First-principles data

Calculations on EuTiNb2N4 (P-3m1) with PBEsol, fully quasi-harmonic yield a PBEsol orientation-averaged coefficient of linear thermal expansion α at 300 K in the full quasiharmonic approximation of 6.6 10⁻⁶/K.

Calculations on orthorhombic perovskite YGaO₃ with PBEsol, fully quasi-harmonic yield a PBEsol orientation-averaged coefficient of linear thermal expansion α at 300 K in the full quasiharmonic approximation of 9.3 10⁻⁶/K.

Calculations on Sc₂Hf₅O₁₃ (P1, No. 1) with PBEsol, fully quasi-harmonic yield a PBEsol orientation-averaged coefficient of linear thermal expansion α at 300 K in the full quasiharmonic approximation of 9.7 10⁻⁶/K.

With PBEsol, fully quasi-harmonic, we obtain for MgPtO₃ (R3̄, No. 148) a PBEsol orientation-averaged coefficient of linear thermal expansion α at 300 K in the full quasiharmonic approximation of 6.8 10⁻⁶/K.

With PBEsol, fully quasi-harmonic, we obtain for GdScBe₂Si₂ (P6̄m2, No. 187) a PBEsol orientation-averaged coefficient of linear thermal expansion α at 300 K in the full quasiharmonic approximation of 9.3 10⁻⁶/K.

Calculations on Th₂Ni₂I (P6₃/mmc, No. 194) with PBEsol, fully quasi-harmonic yield a PBEsol orientation-averaged coefficient of linear thermal expansion α at 300 K in the full quasiharmonic approximation of 10.7 10⁻⁶/K.

With PBEsol, fully quasi-harmonic, we obtain for β-TaON (P21/c) a PBEsol orientation-averaged coefficient of linear thermal expansion α at 300 K in the full quasiharmonic approximation of 4.4 10⁻⁶/K.

With PBEsol, fully quasi-harmonic, we obtain for cinnabar HgTe (P3₁21, No. 152) a PBEsol orientation-averaged coefficient of linear thermal expansion α at 300 K in the full quasiharmonic approximation of 29.2 10⁻⁶/K. In the lab, HgTe (zincblende, F-43m) shows a linear thermal expansion coefficient of 4.8 10⁻⁶/K (293 K).

With PBEsol, we obtain for Ba4Bi2O (I4mm) a PBEsol orientation-averaged coefficient of linear thermal expansion α at 300 K in the full quasiharmonic approximation of 15.4 10⁻⁶/K and a degree of cancellation of the positive part of the thermal expansion by negative-γ phonon modes at 300 K with the PBEsol functional of 3 %.

With PBEsol, we obtain for La₃Lu₄YO₁₂ (Pm, No. 6) a PBEsol orientation-averaged coefficient of linear thermal expansion α at 300 K in the full quasiharmonic approximation of 8.6 10⁻⁶/K and a PBEsol percentage of the other modes' thermal expansion cancelled at 300 K by phonons that stiffen on expansion of 0.0 %.

Calculations on MgCrO4 (Cmcm) with PBEsol, fully quasi-harmonic yield a PBEsol orientation-averaged coefficient of linear thermal expansion α at 300 K in the full quasiharmonic approximation of 11.5 10⁻⁶/K.

Calculations on Lu₂ThS₄ (P2/m, No. 10) with PBEsol, fully quasi-harmonic yield a PBEsol orientation-averaged coefficient of linear thermal expansion α at 300 K in the full quasiharmonic approximation of 8.5 10⁻⁶/K.

Calculations on CaAlSiN₃ (Cc, No. 9) with PBEsol, fully quasi-harmonic yield a PBEsol orientation-averaged coefficient of linear thermal expansion α at 300 K in the full quasiharmonic approximation of 4.3 10⁻⁶/K.

Calculations on CuPS₃ (C222₁, No. 20) with PBEsol yield a PBEsol orientation-averaged coefficient of linear thermal expansion α at 300 K in the full quasiharmonic approximation of 12.3 10⁻⁶/K and a PBEsol percentage of the other modes' thermal expansion cancelled at 300 K by phonons that stiffen on expansion of 0.0 %.